Computed values

According to r²SCAN, manganese at a Σ5 (001) twist grain boundary in face-centered cubic iridium (substitutional at Ir site, 2.71 solute atoms/nm²) has a closest Mn-Ir approach of 2.76 angstrom, a manganese solute charge by Bader partitioning of 1.04 e, an expansion normal to the boundary relative to the clean boundary of 0.01 angstrom and a Mn impurity moment of 3.84 μ_B.

According to LAK on r²SCAN geometries, an O atom (bonded to 1 In, 1 Ga and 1 Zn; to 1 In and 2 Zn without the defect; 3.28 Å from the defect) at an O vacancy (charge 0; the missing O was bonded to 2 In and 1 Ga; nearest metals In at 1.5 Å, In at 2.0 Å, Ga at 2.1 Å, Ga at 3.2 Å and Zn at 3.4 Å) in amorphous In-Ga-Zn-O (In:Ga:Zn = 2:1:2) (remark: such values missed their lab check; a learned potential made the glass) has a C_Q(¹⁷O) of 3.37 MHz.

At the LAK on r²SCAN geometries level, an In atom (bonded to 6 O; 3.88 Å from the defect) at an O vacancy holding one H (charge -1; as H on metal; the missing O was bonded to 2 In and 1 Ga; nearest metals In at 2.0 Å, In at 2.1 Å, Ga at 2.1 Å, Zn at 2.7 Å and Zn at 3.2 Å) in amorphous In-Ga-Zn-O (In:Ga:Zn = 2:1:1) (remark: such values missed their lab check, which had only other elements; a learned potential made the glass; it may ionize in a larger cell; metals trap two of the electrons, and in HSE06 such forms are almost never as stable as charge +1) shows a C_Q (e²qQ/h) of ¹¹⁵In of -196 MHz.

At the PBEsol on rescaled r²SCAN geometries level, F trapped at a vacancy of W in W2C in P-31m (F next to 3 W and 1 C, including the vacancy's formation, F taken from HF with release of H2, removed W referred to the pure element) (remark: not checked against measurements) shows a heat of solution without zero-point correction of 3.00 eV and an E_sol incl. r2SCAN ZPE of 2.95 eV.

According to LAK on r²SCAN geometries, an O atom (neighbours In at 2.16 Å (which has 5 O), In at 2.16 Å (5 O), In at 2.26 Å (5 O), In at 2.27 Å (6 O); 2.71 Å from the defect) at an O vacancy (charge +2; the missing O was bonded to 3 In; nearest metals In at 2.1 Å, In at 2.3 Å, In at 2.4 Å, In at 3.0 Å and In at 3.2 Å) in amorphous In-Ga-Zn-O (In:Ga:Zn = 5:1:6) (remark: such values missed their lab check; a learned potential made the glass) has a C_Q(¹⁷O) of 0.95 MHz and an EFG asymmetry parameter η of 0.32.

At the r²SCAN+rVV10 level, single Hf atom on unsupported 1H-phase MoSe2 monolayer with a pore left by removing one Mo and its full shell of six Se (remark: this method missed its lab check; the empty opening is metastable) shows an E_bind at the most favourable binding site, free-atom reference, positive when bound of 9.31 eV, an energy at the penetration transition state, referenced to the free atom of -8.92 eV, a most favourable site energy per Hf atom relative to bulk Hf of -2.62 eV, a relative energy of the pass-through transition state (zero: Hf atom in its bulk) of -2.23 eV, a most favorable site energy, adatom on the perfect sheet as reference of -6.99 eV and an energy relative to an adatom on the pristine sheet at the transition state for passing through of -6.60 eV.

At the RPBE on r²SCAN geometries level, the recoil ejection of Si from the surface of rearranged form of amorphous SiO2 with OH (kick along the outward normal to the Si atom and not to its ligands, which has 4 Si-O bonds to the surface or its ligands and lies 2.57 Å below the highest atom, 1.45 nm² cell at 0 K) (remark: not checked against measurements; a learned potential made the glass) shows an energy to remove a neutral Si atom to infinity without relaxation of 19.51 eV.

At the RPBE level, interstitial F transport along the Σ3 (112)[1-10] symmetric tilt grain boundary of CsCl-prototype IrAl (remark: not checked against measurements) shows an Em along [1-10] of 1.48 eV, an Em along [11-1] of 1.82 eV, a lowest-direction migration energy relative to bulk of 1.08 eV and a migration barrier in the easiest direction minus the bulk's, plus the segregation energy of -0.87 eV.

According to r²SCAN+rVV10//rev-vdW-DF2, CH3CH(CH3)OH adsorbed on the Rh(111) surface precovered with 3.0 × 10^14 CH2CHCH2/cm² (simulation cell of 1.01 nm² in the surface plane) (remark: the same calculation in rev-vdW-DF2 missed its lab check on clean surfaces; the slab's lower magnetic state isn't used) has an adsorption energy (negative values indicate binding) of -0.80 eV.

According to optB88-vdW//rev-vdW-DF2, the reaction NH3* + Br* → NH2* + HBr* on W(110) (remark: the same calculation in rev-vdW-DF2 missed its lab check; a lower path, on which other bonds change too, may exist) has an Ea relative to separately adsorbed reactants of 1.87 eV.

According to GGA-PBEsol, hexagonal cobalt in P63/mmc, #194 (under (11-22)[-1-123] shear, all other stress components relaxed) has a μ_tot per 2-atom cell (shear strain γ = 0%) of 3.14 μ_B, a μ_tot per 2-atom cell (shear strain γ = 1.4%) of 3.15 μ_B, a μ_tot per 2-atom cell (shear strain γ = 3.5%) of 3.16 μ_B, a μ_tot per 2-atom cell (shear strain γ = 7%) of 3.18 μ_B, a μ_tot per 2-atom cell (shear strain γ = 10.5%) of 3.2 μ_B and a μ_tot per 2-atom cell (shear strain γ = 12.2%) of 3.21 μ_B.

At the r²SCAN ΔSCF level, boron substituting for carbon adjacent to beryllium substituting for silicon in 4H-silicon carbide in P63mc, #186 (4H polytype, charge -1, on the C site with 4 Si at 1.89 Å and the Si site with 4 C at 1.89 to 1.90 Å, atom: Si with 3 C at 1.87 to 1.91 Å and 1 B at 1.92 Å, 1.9 Å from the defect) (remark: such values missed their lab check; the frozen core may make Si's shifts 10 to 20% too large) shows a Si 2p BE shift referenced to the same crystallographic site in the pristine host of -0.96 eV, a Si 2p XPS chemical shift vs. the mean of all silicon sites in the defect-free crystal of -0.98 eV, an initial-state contribution to the Si 2p core-level shift relative to the same site in the perfect crystal of -0.89 eV and a final-state contribution to the Si 2p core-level shift relative to the same site in the perfect crystal of -0.07 eV.